DFT results

| formula | case | functional | remark | Eth (thermochemical, 0 K) [eV] |
|---|---|---|---|---|
| gas-phase dissociative electron attachment e⁻ + InHMeCl → InHCl⁻ + CH3 | - | r2SCAN-D4//ωB97X-D3(BJ) | not checked against measurements | 0.33 |
| reaction N2H2(g) + e⁻ → N2H⁻(g, weakly bound fragment complex) + H(g) | parent molecule: diazene | ωB97M-V//ωB97X-D3(BJ) | not checked against measurements | 1.53 |
| gas-phase electron–SnFI3 collision process yielding the SnI3⁺ fragment ion, a neutral F atom and 2 free electrons | - | PBE0-D3(BJ)//ωB97X-D3(BJ) | not checked against measurements | 11.98 |
| EI fragmentation of gaseous Ni(PH3) to Ni⁺ (Ni(PH3) + e⁻ → Ni⁺ + PH3 + 2e⁻) | - | PBE0-D3(BJ)//ωB97X-D3(BJ) | not checked against measurements | 8.54 |
| the gas-phase dissociative electron attachment e⁻ + CoCl2(NH2) → CoCl(NH2) + Cl⁻ | - | PBE0-D3(BJ)//ωB97X-D3(BJ) | not checked against measurements | -1.16 |
| gas-phase dissociative ionization e⁻ + TiCl2(OEt) → TiCl(OEt) + Cl⁺ + 2 e⁻ | - | r2SCAN-D4//ωB97X-D3(BJ) | not checked against measurements | 17.92 |
| ion-pair production in the gas phase (e + Al(GeH3)Cl2 → GeH3⁺ + AlCl2⁻ + e) | - | B2GP-PLYP-D3(BJ)//ωB97X-D3(BJ) | not checked against measurements | 8.62 |
| gas-phase dissociative electron attachment e⁻ + NEt2 → CH3CHNCH2CH3 + H⁻ | parent molecule: diethylaminyl radical | B2GP-PLYP-D3(BJ)//ωB97X-D3(BJ) | not checked against measurements | 0.68 |
| the gas-phase dissociative electron attachment e⁻ + SiCl2(AsH3) → SiCl2⁻ + AsH3 | - | CCSD(T)//ωB97X-D3(BJ) | not checked against measurements | -1.03 |
| dissociative (e,2e) ionization of gas-phase RuF3(OH) to OH⁺ and neutral RuF3 | - | B2GP-PLYP-D3(BJ)//ωB97X-D3(BJ) | not checked against measurements; a ground state's spin is unsure | 15.68 |
| gas-phase ion-pair formation e⁻ + TaCl(NMe2) → Ta(NMe2)⁺ + Cl⁻ + e⁻ | - | r2SCAN-D4//ωB97X-D3(BJ) | not checked against measurements; a ground state's spin is unsure | 7.98 |
| gas-phase dissociative electron attachment e⁻ + AlH2(OEt) → AlH2⁻ + OEt | - | r2SCAN-D4//ωB97X-D3(BJ) | not checked against measurements; a structure keeps a stray imaginary mode | 3.70 |